Calculated properties

tetragonal In2Ba2O5 (I-42m, No. 121) was studied in r2SCAN, where its magnitude of CQ(In) equals 225 MHz and its frequency of the uppermost In NQR line equals 34.5 MHz.
Within r2SCAN, tetragonal Pt6PdIr (P4/mmm, No. 123) is found to have an atomic volume of 15.1 Å^3/atom.
Within r2SCAN, Rb3PmF6 (P21/c) is found to have a splitting of the top two valence bands of 0.00 eV.
Within r2SCAN, tetragonal Au9Pt2Pd (P4/mmm, No. 123) is found to have a Vzz at the Pd nucleus of 0.02 ×10²¹ V/m².
monoclinic TiNaRb2Br6 (C2/m, No. 12) was studied in r²SCAN+U+rVV10, where its Ti local moment equals 0.88 μ_B.
ZnC6H2O4N2·2H2O (P-1) was studied in r²SCAN+rVV10, where its minimum oxygen–hydrogen bond distance d_min equals 0.98 Å, its minimum carbon–hydrogen bond distance d_min equals 1.08 Å, its minimum carbon–oxygen bond distance d_min equals 1.24 Å, its minimum carbon–nitrogen bond distance d_min equals 1.33 Å and its minimum zinc–oxygen bond distance d_min equals 2.09 Å.
Within r2SCAN, Fe4NiRh3 (I4/mmm) is found to have a modulus of rigidity (G) of 65.8 GPa, a tensile modulus of 178 GPa, a Poisson coefficient of 0.36, a ρ_calc of 9.44 g/cm³, an incompressibility K of 205 GPa and a universal anisotropic index of 2.8.
cubic Al3Cr2 (P4132, No. 213) was studied in r2SCAN, where its average partial charge on chromium by Bader partitioning equals -0.39 e and its average partial charge on aluminum by Bader partitioning equals 0.26 e.